DFT results

compound & space group & case & method & remark & result \\
\hline
Y adatom on Ag(111) & - & - & RPBE & the same calculation in r2SCAN+rVV10 missed its lab check on metal adatoms & adatom adsorption energy, E_ads = E(slab+atom) − E(slab) − E(atom) -2.412 eV \\
In₃AlAs₄ (indium aluminum arsenide) & P4̄3m, #215 & Au interstitial (Auᵢ), alloy with ordered site occupancies & HSE06 hybrid DFT & a lower state may be missing; this method missed its lab check & highest stable defect charge state 1 e; q_min (lowest stable charge state) 0.00 e \\
interstitial O in the SiO₂/Si(110) interface region & - & 1.2 Å into the Si from interface 2, bonded to 2 Si when charged 0 and to 2 Si when charged -2, Fermi level set to the Si valence-band maximum, relative to O₂ molecules & HSE06 hybrid DFT & one site in one model; not checked against measurements & E_form(q = 0) -3.49 eV \\
clean ZrN(100) with adsorbed CO & - & undissociated, 0.73 molecules/nm² & vdW-DF2 & the same calculation in r2SCAN+rVV10 missed its lab check & E_ads (negative for stable adsorption) -0.90 eV \\
(101̄0) slab in vacuum with 6 cation layers cleaved from bulk wurtzite ZnO (space group P6_3mc) & - & unpassivated slab, 2×1 in-plane supercell, 1 Mg in place of Zn per 34 Å², dopants in the outermost cation plane & one-shot HSE06 on r2SCAN+rVV10 orbitals and geometries & the same calculation in r2SCAN+rVV10 missed its lab check & ΔE_seg from the slab center, negative if favorable 0.023 eV per Mg \\
ZnInGaO₄ (IGZO) & R3m, #160 & Ce dopant on an In site (Ce_{In}), ordered structure, +1 charge state & PBEsol (partly with r2SCAN force constants) + T-matrix & not checked against measurements; the defect's scattering is probably a little low; a charged defect's resonance can depend on the cell's size; the real, disordered material conducts heat much less well & lowest phonon scattering resonance frequency (sharp or broad) from phase-shift analysis 2.3 THz \\
SiCl₄* on Ni/Si-terminated NiSi(111) precovered with 6.9 Cl*/nm² & - & cell cross-section 1.16 nm^2 & optB88-vdW//rev-vdW-DF2 & the same calculation in rev-vdW-DF2 missed its lab check on clean surfaces & adsorption energy (negative values indicate binding) -0.52 eV; adsorption energy penalty vs. the clean surface (positive = weaker binding) 0.00 eV \\
Ge (germanium) & - & Li-vacancy pair (Liᵢ–v_{Ge}), total magnetization (μB): 1 for q = -2, 0 for q = -3 & HISS + one-dimensional multiphonon theory with HSE06 coupling & from an extrapolated curve; other routes probably dominate; such values missed their lab check badly, and real capture can be far faster & hole trapping cross-section at room temperature, direct multiphonon mechanism, trap charge -3 before capture 2.9e-17 cm² \\
cleavage of the Mo–O bond by aqueous HF₂⁻ in the MoO₂(OH)-OMoO₂OH cluster model of MoO₃ & - & 2 additional explicit water molecules, 1 M etchant, pathway in which the metal first binds the incoming group & ωB97M-V/SMD//B3LYP-D4 & this method missed its lab check; includes the metal's uptake of water; the metal may hold too few waters; forms with a further bridge, which can be much lower, were left out & ΔG of INT3 vs. separated reactants (bond intact, new ligand other than H2O on the metal, 25 °C) -37.1 kJ mol⁻¹; G_rel of the 4th TS (Mo–O bond-breaking step, 25 °C, separated reactants as reference) -12.2 kJ mol⁻¹; ΔG(separated reactants → product complex) at 25 °C -39.4 kJ mol⁻¹ \\
V_O–S complex near the a-HfO₂/a-SiO₂ interface & - & in the amorphous HfO₂, 1.2 Å away from interface 1 & HSE06 hybrid DFT & one site in one model; a nearby site is lower; a lower state of another sort isn't counted; a lower structure may be missing; includes a wider rearrangement of the stack; not checked against measurements & ΔE_pass vs. orthorhombic S₈ (exothermic < 0), EF at midgap of a-HfO₂ -0.96 eV; passivation reaction energy (negative if exothermic) from H₂S, releasing H₂, Fermi level at mid-gap of amorphous HfO₂ -0.54 eV \\
amorphous phase of In-Ga-Zn-O with 1:2:1 cation stoichiometry & - & O atom (bonded to 1 In and 3 Ga; to 1 In and 2 Ga without the defect; 2.55 Å from the defect) at an O vacancy holding two H (charge +2; as one H on metal and a hydroxyl; the missing O was bonded to 1 In, 1 Ga and 1 Zn; nearest metals Zn at 1.9 Å, Ga at 2.1 Å, In at 2.9 Å, Ga at 3.3 Å and Ga at 3.3 Å) & r2SCAN meta-GGA & not checked against measurements; a learned potential made the glass; without the cell's charged background, about 0.2 eV higher per unit of positive charge; with the core hole its sign may differ & O 1s XPS binding energy shift (initial-state approximation) referenced to the mean of all O sites in the defect-free film 0.92 eV; initial-state ΔBE(O 1s) vs. the same atom without the defect 1.05 eV \\
CCC(a) → C2(a) + C(a), RuAl(110), Al/Ru termination & - & - & r2SCAN+rVV10//rev-vdW-DF2 & not checked against measurements; the slab's lower magnetic state isn't used & reaction energy for separately adsorbed reactants and products -0.37 eV \\